trigonal BiSb2Te3 (space group No. 164) was studied in r²SCAN+rVV10, where its modulus of elasticity in shear equals 21 GPa and its Young's modulus E equals 52 GPa.
Within r²SCAN+rVV10, triclinic I3InNb (space group No. 2) is found to have a modulus of elasticity in shear of 10 GPa and a Young's modulus E of 26 GPa.
Within DFT-r2SCAN, MgNi2Sn (space group Fm-3m) is found to have a modulus of elasticity in shear of 55 GPa and a Young's modulus E of 145 GPa.
Within DFT-r2SCAN, rhombohedral Hf4N3Se2 (space group No. 166) is found to have a modulus of elasticity in shear of 77 GPa and a Young's modulus E of 199 GPa.
hexagonal InN2W (space group No. 187) was studied in DFT-r2SCAN, where its modulus of elasticity in shear equals 85 GPa and its Young's modulus E equals 216 GPa.
rhombohedral B4CTi2Zr (space group No. 166) was studied in DFT-r2SCAN, where its modulus of elasticity in shear equals 234 GPa and its Young's modulus E equals 536 GPa.
Within DFT-r2SCAN, orthorhombic Al9Ti (space group No. 65) is found to have a modulus of elasticity in shear of 61 GPa and a Young's modulus E of 152 GPa.
trigonal As5In7S3 (space group No. 156) was studied in r²SCAN+rVV10, where its modulus of elasticity in shear equals 16 GPa and its Young's modulus E equals 44 GPa.
rhombohedral Br3Sc (space group No. 148) was studied in r²SCAN+rVV10, where its modulus of elasticity in shear equals 10 GPa and its Young's modulus E equals 25 GPa.
Sc4O3 (space group Cmmm) was studied in DFT-PBEsol, where its modulus of elasticity in shear equals 85 GPa and its Young's modulus E equals 216 GPa.
Within DFT-PBEsol, tetragonal Au4Mg3Ta5 (space group No. 123) is found to have a modulus of elasticity in shear of 43 GPa and a Young's modulus E of 117 GPa.
Within DFT-r2SCAN, tetragonal CeMgNSb (space group No. 129) is found to have a modulus of elasticity in shear of 36 GPa and a Young's modulus E of 90 GPa.
Within DFT-r2SCAN, orthorhombic La2S5Sn (space group No. 55) is found to have a modulus of elasticity in shear of 38 GPa and a Young's modulus E of 97 GPa.
Within r²SCAN+U, Ba2MnTiO6 (space group Fm-3m) is found to have a modulus of elasticity in shear of 119 GPa and a Young's modulus E of 291 GPa.
Within DFT-r2SCAN, GaAl3N4 (space group Pmn21) is found to have a modulus of elasticity in shear of 128 GPa and a Young's modulus E of 318 GPa.
Within DFT-r2SCAN, orthorhombic CoNaO4Pd (space group No. 74) is found to have a modulus of elasticity in shear of 48 GPa and a Young's modulus E of 131 GPa.